ZrBaO3 [Pm-3m, #221], cubic perovskite, uniaxial tension along [111], lateral stresses relaxed by r²SCAN -> strain energy at 1% tensile strain 1.1 meV per atom, strain energy at 2.5% tensile strain 6.4 meV per atom, strain energy at 5% tensile strain 25.0 meV per atom
reaction Al(CH3CH(CH2)CH3)(Me-amd)* → Al(CH3CH(CH2)CH3)* + Me-amd* on Al/Cu-terminated η2-CuAl(001) (axes b < c < a), Me-amd: N,N'-dimethylacetamidinate by harmonic transition-state theory on rev-vdW-DF2 (remark: this method missed its lab check on barriers; a much lower path may exist) -> 200 °C forward rate constant, log10(k/s⁻¹) 2.5, 300 °C forward rate constant, log10(k/s⁻¹) 4.5, 400 °C forward rate constant, log10(k/s⁻¹) 6.0, log₁₀(k_−1/s⁻¹), reverse step, per site with θ = 1 for each reacting adsorbate, T = 300 °C 6.9
amorphous oxide of In and Zn in the atomic ratio 2:1, O atom (neighbours Zn at 1.88 Å (which has 4 O), In at 2.09 Å (5 O), In at 2.13 Å (6 O); 3.49 Å from the defect) at an O vacancy (charge +2; the missing O was bonded to 3 In; nearest metals In at 2.1 Å, In at 2.5 Å, In at 2.8 Å, Zn at 3.0 Å and Zn at 3.3 Å) by HSE06 on r2SCAN geometries (remark: such values missed their lab check; a learned potential made the glass; includes a lasting rearrangement of the glass) -> ¹⁷O quadrupole coupling C_Q (eQV_zz/h) 5.47 MHz, asymmetry parameter η of the electric field gradient tensor 0.36
zircon-type HfSiO4, yttrium at the hafnium position next to phosphorus at the silicon position, +1 charge state, S = 1/2, symmetry close to Cs by HSE -> integrated spin density summed over all Hf sites -0.02 electrons, integrated spin density summed over all O sites 1.04 electrons, integrated spin density summed over all P sites 0.00 electrons, integrated spin density summed over all Si sites -0.02 electrons, integrated spin density summed over all Y sites -0.01 electrons
O2* → 2 O* over MeCp-covered Ir(211) at a MeCp density of 1.6 nm⁻², slab area 1.82 × 10⁻¹⁴ cm² per cell by r2SCAN+rVV10//rev-vdW-DF2 (remark: the same calculation in rev-vdW-DF2 missed its lab check on clean surfaces' barriers; an adsorbed state may be short-lived; no saddle was found on the path) -> maximum energy along the proposed reaction path, relative to the adsorbed reactant 0.00 eV
O-covered ZrN(100) at a coverage of 14.3 O atoms/nm², starting from the clean surface, removal of one surface atom as NO(g), periodic surface cell, 0.84 nm² in area by rev-vdW-DF2//r2SCAN+rVV10 (remark: not checked against measurements; a rebuilt layer, which a real surface needn't reach; an upper bound; the slab may be too thin) -> E_removal (easiest site found, any ligands from the surface) 6.64 eV
N-adsorbed Ag(111) (θ = 3.5 N/nm², initially adsorbate-free surface), reaction NH3(g) → N(surface) + 3/2 H2(g), periodic surface cell, 0.86 nm² in area by RPBE//r2SCAN+rVV10 (remark: r2SCAN+rVV10 missed its lab check; a rebuilt layer, which a real surface needn't reach) -> coverage-averaged reaction energy, 0 → this coverage 4.03 eV
zinc-blende Si0.5Ge0.5, manganese at the silicon position, ordered alloy, q = +1, S = 1, approximately Td symmetry by DD-PBE0 on HSE06 geometries (remark: may be spin-contaminated) -> integrated spin density summed over all Ge sites -1.22 electrons, integrated spin density summed over all Mn sites 3.81 electrons, integrated spin density summed over all Si sites -0.59 electrons
reconstructed amorphous InGaZnO4 with OH, then OH replaced by Br at 5.2 per nm², recoil ejection of GaBr from the surface, kick along the outward normal to the group GaBr as a whole with ligands that it shared with its neighbours, which has 4 Ga-O and 1 Br-In bonds to the surface and whose Ga lies 2.33 Å below the highest atom, 1.16 nm² cell at 0 K by r²SCAN (remark: not checked against measurements; a learned potential made the glass) -> neutral GaBr removal energy at frozen geometry 9.45 eV
amorphous oxide of In and Ga in the atomic ratio 1:2, In atom (bonded to 5 O; 3.43 Å from the defect) at interstitial H (charge -1; as a hydroxyl; nearest metals Ga at 2.4 Å, Ga at 2.4 Å, Ga at 2.5 Å, In at 2.6 Å and Ga at 3.1 Å) by LAK on r2SCAN geometries (remark: such values missed their lab check, which had only other elements; a learned potential made the glass; metals trap two of the electrons, and in HSE06 such forms are almost never as stable as charge +1; includes a lasting rearrangement of the glass) -> C_Q(¹¹⁵In) -214 MHz
Ge, substitutional sulfur next to substitutional carbon, overall spin moment 1 μB when the defect charge is +1, 0 μB when it is 0 by r²SCAN (remark: such values missed their lab check) -> free-to-bound emission linewidth at 0 K (electron capture in charge state +1) 0.10 eV
amorphous In2O3, O atom (bonded to 3 In; to 4 In without the defect; 1.90 Å from the defect) at an O vacancy (charge +2; the missing O was bonded to 4 In; nearest metals In at 2.3 Å, In at 2.5 Å, In at 2.5 Å, In at 2.7 Å and In at 3.7 Å) by r²SCAN (remark: such values missed their lab check; a learned potential made the glass) -> ¹⁷O quadrupole coupling C_Q (eQV_zz/h) 5.60 MHz, asymmetry parameter η of the electric field gradient tensor 0.35
gas-phase dissociative ionization e⁻ + CrCp(CO)(NO) → CrCp(CO)⁺ + NO + 2 e⁻ by PBE0-D3(BJ)//ωB97X-D3(BJ) (remark: not checked against measurements) -> thermochemical onset at 0 K 8.81 eV
monoclinic ZrO2, missing oxygen atom next to yttrium at the zirconium position, charge 0, spin 1/2, on the O site with 3 Zr at a mean 2.09 Å, about C1 symmetry, nucleus: Zr with 6 O at 2.05 to 2.27 Å, 3.49 Å from the atom with the most spin by DD-PBE0 on HSE06 geometries (remark: hardly checked against measurements for such a metal; much of the isotropic part may be the PAW potential's error; the isotropic part is numerically unsure by about 3 MHz; the orbital term is left out, and may be large; the isotropic part lacks core polarization) -> ⁹¹Zr Fermi contact term A_iso -35.5 MHz
isolated slab with 6 metal-atom layers built from bulk P42/nmc ZrO2 in the (101) orientation, orientation given for a 3.6 × 3.6 × 5.2 Å bulk cell, uncapped, calcium doping in the second cation plane, 1 Ca in place of Zr with 1 oxygen vacancy per 45 Å² cell by LDA on r2SCAN+rVV10 geometries (remark: the same calculation in r2SCAN+rVV10 missed its lab check; the doped film is only metastable with the dopants in the middle; includes a rearrangement of a face with the dopants in the middle) -> Ca segregation energy relative to the film centre, negative when favourable -0.838 eV per Ca
a shorted capacitor of polar (Pca21) ZrO2 (111) between Ru(0001) electrodes, 6 cation planes thick, hcp Ru strained to fit the film, abrupt single-domain model, polarization counted from cubic fluorite, with 1/2 O added for each outermost cation at its top interface, polarized away from the top interface by r2SCAN+rVV10 (remark: not checked against measurements) -> E_z in the film (+z along the out-of-plane polarization) -1.5 MV/cm